Fe5Al3 [Im-3m], +2% biaxial strain in the (001) plane, other dimensions held / DFT-LDA / elastic strain energy: 13.00 meV atom⁻¹ / average in-plane normal stress (+ tensile, − compressive): 9.072 GPa
trigonal Fe2Ni intermetallic [P-3m1], -1% biaxial strain in the (11-20) plane / EAM (force field) / elastic strain energy: 2.604 meV atom⁻¹ / average in-plane normal stress (+ tensile, − compressive): -3.877 GPa
AgCdGaTe2Se [Cc], +3% biaxial strain in the (100) plane / r²SCAN / elastic strain energy: 13.23 meV atom⁻¹ / average in-plane normal stress (+ tensile, − compressive): 2.356 GPa
trigonal Mg4Zn4S7Se [P3m1], +3% biaxial strain in the (10-10) plane, other dimensions held / r²SCAN / elastic strain energy: 16.99 meV atom⁻¹ / average in-plane normal stress (+ tensile, − compressive): 4.110 GPa
paratellurite (tellurium(IV) oxide), +1% uniaxial strain along [001] / TM / elastic strain energy: 0.350 meV atom⁻¹ / σ (uniaxial, tension positive): 0.959 GPa
monoclinic bismuth yttrium indium oxide Bi2YInO6 [Pc], +2.4% biaxial strain in the (001) plane, other dimensions held / r²SCAN / elastic strain energy: 12.68 meV atom⁻¹ / average in-plane normal stress (+ tensile, − compressive): 5.788 GPa
Ba6SnO8 [Fm-3m], +3% biaxial strain in the (001) plane / rigid-ion Morse (force field) / elastic strain energy: 13.95 meV atom⁻¹ / average in-plane normal stress (+ tensile, − compressive): 3.317 GPa
W3GaC2 [P63/mmc], -1.6% biaxial strain in the (0001) plane / PET-MAD-S 1.6 (machine-learned potential) / elastic strain energy: 3.602 meV atom⁻¹ / average in-plane normal stress (+ tensile, − compressive): -2.403 GPa
cubic NaSrHfNbO6 [F-43m], +1% biaxial strain in the (001) plane / r²SCAN / elastic strain energy: 3.253 meV atom⁻¹ / average in-plane normal stress (+ tensile, − compressive): 4.203 GPa
tetragonal potassium aluminum telluride KAlTe2 [P42/m], -3% biaxial strain in the (001) plane / MACE-MPA-0+D3(BJ) (machine-learned potential) / elastic strain energy: 5.698 meV atom⁻¹ / average in-plane normal stress (+ tensile, − compressive): -0.794 GPa
tetragonal K2TeBrCl5 [I4mm], +1.2% uniaxial strain along [100] / GGA-PBEsol / elastic strain energy: 0.022 meV atom⁻¹ / σ (uniaxial, tension positive): 0.198 GPa
monoclinic CaAu2GeS2Se2 [C2], +2.4% biaxial strain in the (100) plane / MACE-MPA-0+D3(BJ) (machine-learned potential) / elastic strain energy: 2.237 meV atom⁻¹ / average in-plane normal stress (+ tensile, − compressive): 0.560 GPa
MoCo3Si4 [R3], -1% biaxial strain in the (0001) plane / GFN1-xTB (tight binding) / elastic strain energy: 1.486 meV atom⁻¹ / average in-plane normal stress (+ tensile, − compressive): -1.779 GPa
orthorhombic InAl3PAs3 [Pmm2], -2.4% uniaxial strain along [001] / r²SCAN / elastic strain energy: 3.047 meV atom⁻¹ / σ (uniaxial, tension positive): -1.674 GPa
orthorhombic zirconium cobalt silicide ZrCoSi [Pnma], +1.2% biaxial strain in the (010) plane / SevenNet-0 (machine-learned potential) / elastic strain energy: 2.279 meV atom⁻¹ / average in-plane normal stress (+ tensile, − compressive): 2.006 GPa
monoclinic LaYFe2CSi2 [Cm], -1.2% uniaxial strain along [010] / SevenNet-0 (machine-learned potential) / elastic strain energy: 0.809 meV atom⁻¹ / σ (uniaxial, tension positive): -1.254 GPa
tetragonal MnIr2Al3 intermetallic [P4/mmm], -3.6% biaxial strain in the (110) plane, other dimensions held / r²SCAN (remark: doubtful) / elastic strain energy: 49.10 meV atom⁻¹ / average in-plane normal stress (+ tensile, − compressive): -16.70 GPa
rhombohedral GeSi8C [R3m], -4.5% uniaxial strain along [11-20] / SevenNet-l3i5 (machine-learned potential) / elastic strain energy: 11.34 meV atom⁻¹ / σ (uniaxial, tension positive): -4.124 GPa
pyrite-type tin(IV) oxide [Pa-3], +2.25% shear strain between [110] and [001] / MACE-MPA-0 (machine-learned potential) / elastic strain energy: 1.780 meV atom⁻¹ / shear stress τ: 2.209 GPa
hexagonal platinum silicide Pt2Si3 [P63/mmc], +2% biaxial strain in the (10-10) plane / SevenNet-l3i5 (machine-learned potential) / elastic strain energy: 2.796 meV atom⁻¹ / average in-plane normal stress (+ tensile, − compressive): 1.564 GPa
MgHgS2 [Cm], -1% biaxial strain in the (001) plane / DFT-LDA / elastic strain energy: 0.848 meV atom⁻¹ / average in-plane normal stress (+ tensile, − compressive): -0.582 GPa
BaMgAg2V2O8 [P-3], +0.8% uniaxial strain along [0001] / r²SCAN / elastic strain energy: 0.163 meV atom⁻¹ / σ (uniaxial, tension positive): 0.746 GPa
tetragonal barium lithium orthosilicate [I-42m], +2% biaxial strain in the (100) plane, other dimensions held / PET-OMat-S (machine-learned potential) / elastic strain energy: 5.200 meV atom⁻¹ / average in-plane normal stress (+ tensile, − compressive): 3.072 GPa
tetragonal FeCo2Ni intermetallic [I-4m2], +1.6% biaxial strain in the (001) plane / SevenNet-0 (machine-learned potential) / elastic strain energy: 2.219 meV atom⁻¹ / average in-plane normal stress (+ tensile, − compressive): 1.994 GPa